First-principles data

r2SCAN meta-GGA predicts that the (100) facet of Y2CuSe (Cmcm, No. 63) (7.7 Å slab) has a density of states within about 0.2 eV of the Fermi energy of 0.856 states/eV per atom.

r2SCAN meta-GGA predicts that neutral Va_Y in Y2GaSnGe (P21/m, No. 11) (30-atom supercell, referenced to the pure elements) (remark: doubtful: it includes the strain energy of another functional's geometry) has an E_f of 3.70 eV.